DFT results

WSe2 monolayer, recoil ejection of Se from the surface, one trajectory, outermost Se atom with 3 Se-W bonds to the surface given 7.022 eV at 50° from the outward surface normal, random unshadowed azimuth, cell area 1.51 nm², T = 0 K | r2SCAN molecular dynamics | kinetic energy of the Se along the normal (at 21.75 fs): 1.84 eV | kinetic energy of the Se along the normal (at 52.2 fs): 0.83 eV | kinetic energy of the Se along the normal (at 91.16 fs): 0.67 eV | kinetic energy of the Se along the normal (at 127.16 fs): 0.57 eV | kinetic energy of the Se along the normal (at 175.16 fs): 0.50 eV | kinetic energy of the Se along the normal (at 217.16 fs): 0.44 eV